DFT results

[r²SCAN+rVV10] La3PtSi3 in Imm2: calculated density = 6.81 g cm⁻³, E_hull (compound itself excluded from the hull) = 36 meV per atom, E_coh = 5.72 eV atom⁻¹, total DOS at the Fermi energy = 0.58 per eV per atom
[r²SCAN] Au4Hg9 in I-43m: calculated density = 14.91 g cm⁻³, E_coh = 1.28 eV atom⁻¹, total DOS at the Fermi energy = 0.399 per eV per atom
[r²SCAN] CuHoIr in Imma: calculated density = 13.96 g cm⁻³, E_hull (compound itself excluded from the hull) = -11 meV per atom, total DOS at the Fermi energy = 0.46 per eV per atom
[r²SCAN] Ca3InPd3 in Cmcm: calculated density = 5.65 g cm⁻³, E_hull (compound itself excluded from the hull) = 22 meV per atom, E_coh = 3.71 eV atom⁻¹, total DOS at the Fermi energy = 0.44 per eV per atom
[r²SCAN] Ag2BiPd5 in I4/mmm: calculated density = 11.99 g cm⁻³, E_hull (compound itself excluded from the hull) = -7 meV per atom, E_coh = 3.73 eV atom⁻¹, total DOS at the Fermi energy = 0.43 per eV per atom
[r²SCAN+rVV10] As2Cs2Ga2O in C2/m: calculated density = 5.22 g cm⁻³, E_hull (compound itself excluded from the hull) = 5 meV per atom, E_coh = 3.39 eV atom⁻¹
[r²SCAN+rVV10] Cd4CuSb16Sn8Zn3 in I-4: calculated density = 5.78 g cm⁻³, E_hull (compound itself excluded from the hull) = 16 meV per atom, E_coh = 2.76 eV atom⁻¹, total DOS at the Fermi energy = 0.17 per eV per atom
[r²SCAN] GeHg3O4 in P1: calculated density = 8.34 g cm⁻³, E_hull (compound itself excluded from the hull) = 42 meV per atom, E_coh = 2.94 eV atom⁻¹
[r²SCAN+rVV10] Lu2O7Zr2 in P-1, spin-paired calculation: calculated density = 6.71 g cm⁻³, E_coh = 7.49 eV atom⁻¹
[r²SCAN] ordered KTe0.5S1.5 in P21/c: calculated density = 2.59 g cm⁻³, E_hull (compound itself excluded from the hull) = -74 meV per atom, E_coh = 3.02 eV atom⁻¹
[r²SCAN+rVV10] CuFSrTe in P4/nmm: calculated density = 6.08 g cm⁻³, E_hull (compound itself excluded from the hull) = 4 meV per atom, E_coh = 4.48 eV atom⁻¹
[r²SCAN] La36O72SW5 in P-1: calculated density = 6.50 g cm⁻³, E_hull (compound itself excluded from the hull) = 44 meV per atom, E_coh = 6.84 eV atom⁻¹
[r²SCAN+rVV10] PbTeTm2 in I41/amd: calculated density = 9.73 g cm⁻³, E_hull (compound itself excluded from the hull) = -23 meV per atom, total DOS at the Fermi energy = 0.13 per eV per atom
[r²SCAN+rVV10] CsK2Sb (caesium potassium antimonide) in Fm-3m: calculated density = 3.54 g cm⁻³, E_hull (compound itself excluded from the hull) = -33 meV per atom, E_coh = 1.95 eV atom⁻¹
[r²SCAN+rVV10] CuGaMg2S4 in Pmn21: calculated density = 3.15 g cm⁻³, E_hull (compound itself excluded from the hull) = 51 meV per atom, E_coh = 4.04 eV atom⁻¹
[r²SCAN+rVV10] Ge2S5Sb2 in P-3m1: calculated density = 4.44 g cm⁻³, E_hull (compound itself excluded from the hull) = 141 meV per atom, E_coh = 3.42 eV atom⁻¹, total DOS at the Fermi energy = 0.12 per eV per atom
[r²SCAN] Ba2MoO4 in I4/mmm: calculated density = 6.57 g cm⁻³, E_hull (compound itself excluded from the hull) = -9 meV per atom, E_coh = 5.71 eV atom⁻¹, total DOS at the Fermi energy = 0.19 per eV per atom
[r²SCAN] Au4Ga in P21/m: calculated density = 16.39 g cm⁻³, E_hull (compound itself excluded from the hull) = 43 meV per atom, E_coh = 3.33 eV atom⁻¹, total DOS at the Fermi energy = 0.27 per eV per atom
[r²SCAN] ordered Sc0.125Al0.875TiN2 in P-1: calculated density = 4.79 g cm⁻³, E_hull (compound itself excluded from the hull) = 207 meV per atom, E_coh = 6.09 eV atom⁻¹, total DOS at the Fermi energy = 0.32 per eV per atom
[r²SCAN] Hf16Al24C33 in P3m1, no spin: calculated density = 7.61 g cm⁻³, E_coh = 6.53 eV atom⁻¹, total DOS at the Fermi energy = 0.116 per eV per atom
[vdW-DF-cx] Cd2P2Se6 (cadmium phosphorus triselenide) in R-3: calculated density = 5.23 g cm⁻³, E_hull (compound itself excluded from the hull) = -57 meV per atom [experiment: density 5.03 g/cm³ (rhombohedral, experimental)]
[r²SCAN] B4IrW in P-6m2: calculated density = 12.38 g cm⁻³, E_hull (compound itself excluded from the hull) = 59 meV per atom, E_coh = 6.86 eV atom⁻¹, total DOS at the Fermi energy = 0.31 per eV per atom
[r²SCAN+rVV10] Mg8Cd16Zn7CoSe32 in I-4: calculated density = 5.00 g cm⁻³, E_hull (compound itself excluded from the hull) = 15 meV per atom, E_coh = 3.08 eV atom⁻¹
[r²SCAN] O6Y3Zr in P21/m: calculated density = 5.70 g cm⁻³, E_hull (compound itself excluded from the hull) = 151 meV per atom, E_coh = 7.13 eV atom⁻¹
[r²SCAN] BaMg6Zn2 in P4/mmm: calculated density = 3.12 g cm⁻³, E_hull (compound itself excluded from the hull) = 28 meV per atom, E_coh = 1.79 eV atom⁻¹, total DOS at the Fermi energy = 0.49 per eV per atom
[r²SCAN] Pd5V3 in Pbam: calculated density = 9.72 g cm⁻³, E_hull (compound itself excluded from the hull) = 44 meV per atom, E_coh = 4.57 eV atom⁻¹, total DOS at the Fermi energy = 0.91 per eV per atom
[r²SCAN] N13Ta8 in Pm, spin-paired calculation: calculated density = 9.95 g cm⁻³, E_coh = 7.24 eV atom⁻¹, total DOS at the Fermi energy = 0.07 per eV per atom
[r²SCAN] HfLaN2 in R-3m: calculated density = 10.02 g cm⁻³, E_hull (compound itself excluded from the hull) = -10 meV per atom, E_coh = 6.74 eV atom⁻¹, total DOS at the Fermi energy = 0.27 per eV per atom
[r²SCAN+rVV10] NOClF4 in I4cm: calculated density = 2.45 g cm⁻³, E_hull (compound itself excluded from the hull) = -35 meV per atom, E_coh = 2.43 eV atom⁻¹
[r²SCAN+rVV10] Cd4BeTe5 in Imm2: calculated density = 5.72 g cm⁻³, E_coh = 2.65 eV atom⁻¹
[r²SCAN+D4] WTe2 in Pmn21, no spin: calculated density = 9.15 g cm⁻³, total DOS at the Fermi energy = 0.124 per eV per atom [experiment: WTe2 (orthorhombic, Pmn21): density 9.43 g/cm³ (298 K)]
[r²SCAN] Ga2Ni2Sr in I4/mmm: calculated density = 6.31 g cm⁻³, E_hull (compound itself excluded from the hull) = 48 meV per atom, E_coh = 3.74 eV atom⁻¹, total DOS at the Fermi energy = 0.68 per eV per atom